crystal  case  functional  remark  result
O vacancy near the amorphous Al2O3/amorphous InGa3Zn2O8 interface  a-InGa3Zn2O8 side, 2.4 Å from interface 1, local coordination 2 Ga + 2 Zn  HISS  one site in one model; a metastable level in HSE06; the glass itself may hold the carrier; includes a wider rearrangement of the stack; not converged with the cell's size; the same calculation in HSE06 missed its lab check  trap energy E_T − E_V for the +1/0 transition, with respect to the a-InGa3Zn2O8 valence band 3.21 eV
substitutional Mg on an Ga site with added H near the amorphous HfO2/amorphous InGa3Zn2O8 interface  2.9 Å deep in a-InGa3Zn2O8, measured from interface 1  HSE  one site in one model; this method missed its lab check  trap energy E_T − E_V for the +2/0 transition, with respect to the a-InGa3Zn2O8 valence band 1.22 eV